compound, symmetry, system, method, remark, result
the reaction Ir(acac)(CO)2* → Ir(CO)2* + acac* on Ir(211) precovered with 5.5 H per nm², -, "1.82 nm² cell, acac: acetylacetonate", harmonic transition-state theory on RPBE//rev-vdW-DF2, "may be too fast, as any rise to the separated fragments isn't counted", "log10 of the reaction probability per collision from the gas (300 °C, if the layer doesn't block it) -2.2"
interstitial Zr solute atom in hydrogenated amorphous silicon carbonitride SiCN:H (39% H), -, "charge state q = 0, arithmetic mean over cells", PBEsol on r2SCAN geometries, not checked against measurements; the glass is a bond-switching model; a lower path may be missing, barrier to migrate 10 Å from its lowest site 5.12 eV
"F-covered Rh(100) at a coverage of 7.0 F atoms/nm², starting from the clean surface", -, 1.15 nm² supercell, r2SCAN+rVV10, from a provisional projection; its electronic state is in doubt, mean F-Rh ICOHP (added F bonded to 2 Rh) -2.26 eV; mean F-Rh bond order ICOBI (added F bonded to 2 Rh) 0.26
dissociation of adsorbed CH3CH(CH3)OH into adsorbed CH3CH(CH3)O and H on Cl-precovered Mo(110) (8.0 Cl atoms per nm²), -, supercell area of 1.12 nm², rev-vdW-DF2, "this method missed its lab check on clean surfaces' barriers; the layer rearranges into a higher form than its reference, and a lower one may exist", activation barrier from the adsorbed reactant 0.68 eV
RhSi, Pnma, "Cl trapped at a vacancy of Si, Cl next to 6 Rh and 2 Si, including the vacancy's formation, Cl taken from HCl with release of H2, removed Si referred to the pure element", PBEsol on rescaled r2SCAN geometries, not checked against measurements, solution energy (without zero-point energy) 4.07 eV; solution energy (with zero-point energy from r2SCAN) 4.06 eV
hydroxylated rutile SnO2(110) with 4.7 terminal OH and 4.7 μ-OH per nm², -, "reaction O-ZnEt* + H2O → O-Zn(OH)* + C2H6 (co-reactant's ligand exchange; following O-H* + ZnEt2 → O-ZnEt* + C2H6; the grafted Zn is bonded to one O and one OH of the surface), 1.29 nm² supercell", transition-state theory on HSE06-D3(BJ)//r2SCAN+rVV10, r2SCAN+rVV10 missed its lab check on barriers; a lower path may exist; sensitive to the slab's thickness, "log10 of the rate of crossing the barrier in s⁻¹ (from the gas at 1 Torr, per free site, 100 °C) -2.0; log10 of the rate of crossing the barrier in s⁻¹ (from the gas at 1 Torr, per free site, 200 °C) -1.3; log10 of the rate of crossing the barrier in s⁻¹ (from the gas at 1 Torr, per free site, 300 °C) -0.9; log10 of the rate of crossing the barrier in s⁻¹ (from the gas at 1 Torr, per free site, 400 °C) -0.6; log10 of the rate constant of crossing the barrier in s⁻¹ (from the adsorbed state, 100 °C) -1.4; log10 of the rate constant of crossing the barrier in s⁻¹ (from the adsorbed state, 200 °C) 1.6"
amorphous Ga2O3, -, "O atom (neighbours Ga at 1.84 Å (which has 4 O), Ga at 1.89 Å (5 O), Ga at 1.97 Å (5 O); H at 2.25 Å; 2.24 Å from the defect) at interstitial H (charge -1; as H on metal; nearest metals Ga at 1.5 Å, Ga at 2.4 Å, Ga at 3.1 Å, Ga at 3.2 Å and Ga at 3.3 Å)", HSE06 on r2SCAN geometries, such values missed their lab check; a learned potential made the glass; usually not the lowest form at this charge, quadrupole coupling C_Q of ¹⁷O 4.94 MHz; field-gradient asymmetry η 0.51
monoclinic ZrO2, P21/c, "Nb on Zr's site next to a vacancy of O, charge -1, spin 1, on the O site with 4 Zr at a mean 2.21 Å, about C1 symmetry, nucleus: Zr with 7 O at 2.05 to 2.29 Å, 3.43 Å from the atom with the most spin", r2SCAN on HSE06 geometries, -, net spin on the atom (in its Voronoi cell) 0.014 electrons
4H-SiC, P63mc, "As on Si's site next to Mg on Si's site, 4H polytype, charge +1, spin 1, on the hexagonal site of Si and the quasi-cubic site of Si, about Cs symmetry, nucleus: C with 3 Si at 1.84 to 1.85 Å and 1 Mg at 2.11 Å, 3.49 Å from the atom with the most spin, mean of 2 alike", r2SCAN on HSE06 geometries, -, net spin on the atom (in its Voronoi cell) 0.342 electrons
Mg-doped (11-21)[1-100] symmetric tilt grain boundary in hcp Ru, -, areal solute density 1.19 atoms/nm², DFT-r2SCAN, this method missed its lab check, segregation energy from its most stable site in bulk Ru (negative if bound) (most stable site) -0.61 eV
the reactant complex of the gas-phase ligand exchange Co(CH2CHCH2)(CO)3 + Al(C2H5)3 → Co(C2H5)(CO)3 + Al(CH2CHCH2)(C2H5)2, -, singlet, PW6B95-D3(BJ)//ωB97X-D3(BJ), not checked against measurements, enthalpy at 298 K relative to the separated reactants -37.3 kJ/mol
formation of Si(CH3)3 and GeH3Cl from SiCl(CH3)3 and GeH3 via gas-phase abstraction, -, -, ωB97X-D3(BJ), -, Si-Cl distance (reacting bond in the first reactant) 2.08 Å; Si-Cl Mayer bond order (reacting bond in the first reactant) 1.09; Hirshfeld charge on the Si in the first reactant 0.39 e
an In vacancy with added 2 H near the interface of amorphous Al2O3 on bixbyite In2O3(001), -, 3.7 Å into the bixbyite In2O3 from interface 1, DFT-r2SCAN, one site in one model; a metastable level in HSE06; the same calculation in HSE06 missed its lab check, transition level above valence band of bixbyite In2O3 (+2/+1) 0.66 eV
OsAl, Pm-3m, "free-standing 0.99 nm diameter [110] nanowire, 24 atoms per repeat, as Al12Os12", PBEsol on rescaled r2SCAN geometries, this method missed its lab check on elements' work functions; partly reconstructed from the ideal cut, work function 4.49 eV
orthorhombic silicon carbodiimide nitride (Si2CN4), #41, La dopant on a Si site, DFT-HSE06, the carriers may be the host's own; less sure for a partly filled d or f shell; the host's gap may be too narrow; not checked against measurements, transition level above valence band (0/-1) 1.13 eV; transition level below conduction band (0/-1) 4.65 eV
"CH2CHCH* → CHCHCH* + H*, Al/Cu-terminated θ-CuAl2(101)", -, -, RPBE//rev-vdW-DF2, the surface itself rearranges, activation barrier from the adsorbed reactant 1.16 eV
amorphous In-Ga-Zn oxide (In:Ga:Zn = 2:1:1), -, "21 O atoms (those within 4 Å of the defect) at an O vacancy with one H 3.7 Å away (charge -1; as H on metal; the missing O was bonded to 1 In, 1 Ga and 1 Zn; the metals nearest to the vacant site are In at 2.2 Å, In at 2.6 Å, Ga at 3.3 Å, Zn at 3.6 Å and Ga at 3.8 Å)", DFT-r2SCAN, "not checked against measurements; a learned potential made the glass; it may ionize in a larger cell; metals trap two of the electrons, and in HSE06 such forms are almost never as stable as charge +1; includes a lasting rearrangement of the glass; without the cell's charged background, about 0.2 eV higher per unit of positive charge", mean initial-state O 1s binding-energy shift (relative to the same atoms without the defect) -0.07 eV
cubic gallium antimonide (GaSb), #216, "under equibiaxial tensile strain in the (100) plane, relaxed along the normal", DFT-r2SCAN, not checked against measurements, ideal biaxial strength (first peak of the true stress) 7.25 GPa; engineering biaxial strain at the peak stress 16 %; ratio of the ideal strength to the biaxial modulus 0.080
"initially bare Al(111), then modified (added Cl: 1.2 per nm²)", -, "recoil ejection of AlCl from the surface, kick along the outward normal to the group fragment of 1 Al and 1 Cl as a whole, which has 6 Al-Al bonds to the surface and whose Al lies 2.18 Å below the highest atom, 0.83 nm² cell at 0 K, one trajectory after a recoil of 2.819 eV", r2SCAN molecular dynamics, -, kinetic energy of the fragment of 1 Al and 1 Cl along the normal (at 17.19 fs) 2.70 eV; kinetic energy of the fragment of 1 Al and 1 Cl along the normal (at 35.85 fs) 2.31 eV; kinetic energy of the fragment of 1 Al and 1 Cl along the normal (at 57.03 fs) 1.63 eV; kinetic energy of the fragment of 1 Al and 1 Cl along the normal (at 80.34 fs) 0.98 eV; kinetic energy of the fragment of 1 Al and 1 Cl along the normal (at 115.4 fs) 0.48 eV; kinetic energy of the fragment of 1 Al and 1 Cl along the normal (at 162.15 fs) 0.26 eV
Si_N near the interface of the Si3N4-capped polar faces of GaN, -, "3.9 Å deep in GaN, interface 1, Ga-face (0001) GaN/Si3N4", DFT-r2SCAN, one site in one model; includes a wider rearrangement of the stack; the same calculation in HSE06 missed its lab check, transition level above valence band of GaN (+3/+2) 1.67 eV; transition level above valence band of GaN (+2/-1) 1.75 eV
"monolayer InS isostructural with GaSe, on a monolayer of polar In2S3 isostructural with α-In2Se3", -, "1×1 over 1×1 cells, polar monolayer strained to match, polarization oriented toward GaSe-type InS on the side with the fourfold-coordinated metal", rev-vdW-DF2, not checked against measurements, theoretical band gap 0.79 eV
aluminum nitride (AlN), -, "complex formed by a Hf dopant on an Al site and a Zr dopant on an Al site, charge 0, spin 1, about Cs symmetry, nucleus: Al with 4 N at 1.86 to 1.90 Å, 3.2 Å from the atom with the most spin, mean of 2 alike", DFT-HSE06, the ground state is unsure; the isotropic part lacks core polarization, principal ²⁷Al hyperfine value (smallest in size) 2.20 MHz; principal ²⁷Al hyperfine value (middle in size) 2.76 MHz; principal ²⁷Al hyperfine value (largest in size) 3.72 MHz
reactant complex of the gas-phase abstraction Pt(acac)2 + CH3 → Pt(CH3C(O)CHC(CH2)O)(acac) + CH4, -, doublet; acac: acetylacetonate, ωB97X-D3(BJ), -, entropy at 298 K and 1 bar relative to the separated reactants -76.3 J/(mol K); total Hirshfeld charge on the first reactant's atoms 0.02 e; net spin population on the first reactant's atoms 0.02
gaseous TiCl(NH3), -, name: amminechlorotitanium, binary-encounter-Bethe (BEB) theory on G0W0 levels//ωB97X-D3(BJ), not checked against measurements; a ground state's spin is unsure, total electron-impact ionization cross section at 50 eV 12.8 Å²; total electron-impact ionization cross section at 70 eV 13.0 Å²; total electron-impact ionization cross section at 100 eV 12.4 Å²; total electron-impact ionization cross section at 200 eV 9.65 Å²; total electron-impact ionization cross section at 500 eV 5.63 Å²; total electron-impact ionization cross section at 1000 eV 3.40 Å²
formation of MoOCl3 and GeH3Cl from MoOCl4 and GeH3 via gas-phase abstraction, -, -, ωB97X-D3(BJ), -, Hirshfeld charge on the Mo in the first product 0.76 e; Ge-Cl distance (new bond in the second product) 2.15 Å; Ge-Cl Mayer bond order (new bond in the second product) 1.01; Hirshfeld charge on the Ge in the second product 0.33 e
aqueous cleavage of the Si-O bond of Si(OH)2-O in the ring Si(OH)2O(SiH2O)4 (a cluster model of SiO2) by HF with H3PO4, -, "explicit solvation by 3 extra waters, 1 molar etchant in preassociated form, associative channel", LC-ωPBE-D3(BJ)/SMD//B3LYP-D4, this method missed its lab check; the change with temperature is unreliable, "log10 of the Eyring rate per bond in s⁻¹ (80 °C, 1 mol/L of preassociated etchant) 4.5; log10 of the Eyring rate per bond in s⁻¹ (160 °C, 1 mol/L of preassociated etchant) 4.0"
orthorhombic dimolybdenum carbide (Mo2C), #60, "interstitial Mn (Mn(i)) diffusion, axes a < c < b", optB86b-vdW on r2SCAN geometries, -, magnetic moment of Mn (at the transition state) 0 μB
a-In–Ga–Zn–O with cation ratio In:Ga:Zn = 2:1:3, -, "Zn atom (bonded to 4 O; 3.44 Å from the defect) at interstitial H (charge +1; as a hydroxyl; nearest metals Ga at 2.5 Å, In at 2.5 Å, Ga at 2.8 Å, Zn at 2.9 Å and In at 2.9 Å)", DFT-r2SCAN, "not checked against measurements; a learned potential made the glass; without the cell's charged background, about 0.2 eV higher per unit of positive charge; with the core hole its sign may differ", initial-state Zn 1s binding-energy shift (relative to its element's mean in the defect-free film) 0.18 eV; initial-state Zn 1s binding-energy shift (relative to the same atom without the defect) -0.01 eV
gas-phase dissociative electron attachment e⁻ + SbCl3(py) → SbCl2(py)⁻ (as loosely held pieces) + Cl, -, py: pyridine, PBE0-D3(BJ)//ωB97X-D3(BJ), not checked against measurements, thermochemical threshold energy at 0 K 1.67 eV
reaction Si(CH3)2(OCH(CH2N(CH3)2)(CH3))* → Si(CH3)(OCH(CH2N(CH3)2)(CH3))* + CH3* on Ni(111), -, -, RPBE//rev-vdW-DF2, -, activation barrier from the adsorbed reactant 0.70 eV
rhombohedral lithium tantalate (LiTaO3), #161, "LiNbO3-type, equibiaxial tensile strain in the (11-20) plane, relaxed along the plane normal", DFT-r2SCAN, past the first instability in r2SCAN, "lowest phonon frequency (over a small supercell's wavevectors without the translations, negative if imaginary, at 8% biaxial strain) 2.36 THz; lowest phonon frequency (over a small supercell's wavevectors without the translations, negative if imaginary, at 12% biaxial strain) 1.28 THz"
a-In–Ga–Zn–O with cation ratio In:Ga:Zn = 2:1:2, -, "O atom (bonded to 2 Ga and 1 Zn; 3.27 Å from the defect) at interstitial H (charge +1; as a hydroxyl; nearest metals In at 2.6 Å, Zn at 2.7 Å, In at 2.7 Å, Ga at 2.7 Å and In at 3.0 Å)", DFT-r2SCAN, "not checked against measurements; a learned potential made the glass; without the cell's charged background, about 0.2 eV higher per unit of positive charge; with the core hole its sign may differ", initial-state O 1s binding-energy shift (relative to its element's mean in the defect-free film) 0.31 eV; initial-state O 1s binding-energy shift (relative to the same atom without the defect) 0.03 eV